First-principles data

When 2H-WS2 (P63/mmc) with Nb on 3.12% of the W sites (5.7×10²⁰ cm⁻³) (bulk layered crystal, periodic array of neutral dopants, at the undoped r2SCAN+rVV10 lattice, no spin-orbit coupling) is calculated with HSE06 on r2SCAN+rVV10 geometries (remark: not checked against measurements), the energy of the conduction valley at 0.25 of the way from K to H relative to the band edge (undoped host) is 0.119 eV and the change on doping in the energy of the conduction valley at 0.25 of the way from K to H relative to the band edge is 0.016 eV.
We ran DFT-r2SCAN on an O atom (bonded to 2 In and 2 Zn; to 1 In and 2 Zn without the defect; 2.97 Å from the defect) at an O vacancy holding two H (charge +2; as one H on metal and a hydroxyl; the missing O was bonded to 2 In and 1 Ga; nearest metals Ga at 1.7 Å, In at 2.1 Å, Zn at 3.2 Å, In at 3.3 Å and Zn at 3.4 Å) in a-InGaZnO (In:Ga:Zn = 5:1:6) (remark: such values missed their lab check; a learned potential made the glass) and found that its quadrupole coupling C_Q of ¹⁷O is -3.70 MHz and its field-gradient asymmetry η is 0.52.
We ran rev-vdW-DF2 on Co(CO)₃(NO) on the Co/Si-terminated (100) surface of CoSi (remark: a pose with a barely broken bond is lower; some starts fell apart, so it may be short-lived) and found that its shortest bond from adsorbate Co to surface Si is 2.31 Å, its shortest bond from adsorbate Co to surface Co is 2.63 Å, its shortest bond from adsorbate C to surface Co is 1.82 Å, its shortest bond from adsorbate N to surface Co is 1.85 Å, its shortest bond from adsorbate O to surface Si is 1.79 Å and its longest Co-C bond length within the adsorbate is 2.11 Å.
When a single F-for-Pt substitution 4.0 Å under the terminating Si plane of PtSi(011) (shortest axis b, longest axis c, fluorine relaxes out of the lattice site) is calculated with r2SCAN+rVV10 on rescaled rev-vdW-DF2 geometries (remark: the same calculation in rev-vdW-DF2 missed its lab check on pure metals), the substitution energy (F taken from gaseous HF minus ½ H2, Pt returned to solid Pt) is 2.27 eV.
When the MnP-type NiSi 56° (1 0 2)/(-4 3 -2) asymmetric GB is calculated with DFT-PBEsol (remark: not checked against measurements; a lower structure may exist), the grain boundary energy is 1.13 J/m².
We ran ωB97M-V/SMD//B3LYP-D4 on the first transition state in the aqueous cleavage of the Si-Si bond of Si(NH2)3-SiH3 (a cluster model of silicon-rich nitride) by HF (3 further explicit waters, etchant at 1 mol/L, associative path; at this point: Si-O forms) and found that its Si-Si Wiberg bond order (bond to the leaving group) is 0.92, its intrinsic atomic orbital charge on the central Si is 1.36 e, its intrinsic atomic orbital charge on the leaving Si is 0.34 e and its Si-O Wiberg bond order (forming bond) is 0.14.
We ran ωB97M-V//ωB97X-D3(BJ) on the gas-phase dissociative ionization e⁻ + GaMe2(StBu) → GaMe(StBu)⁺ + CH3 + 2 e⁻ (remark: not checked against measurements) and found that its thermochemical threshold energy at 0 K is 9.21 eV.
We ran a mean-field microkinetic model on rev-vdW-DF2 (worse than guessing on published processes) on thermal ALD of WSi₂ on the Si-terminated (112) face of WSi₂ in its tetragonal structure (WCl₆ pulse then SiH₃N(CH₃)₂ pulse) (doses: 10 Pa for 2 s then 100 Pa for 10 s, with 5 s purges) (remark: this model missed its lab check; some by-products' volatility is assumed; whether it grows is reversed if a metal atom can join or leave the film with one halogen; saturation is unsure, as dense layers rebuild the surface; no growth of WSi2, with solid WC favoured; that may be false, as this functional puts deposition too far uphill) and found that its net Si growth per cycle (100 °C) is 0.00 atoms/nm² and its net W growth per cycle (100 °C) is 0.00 atoms/nm².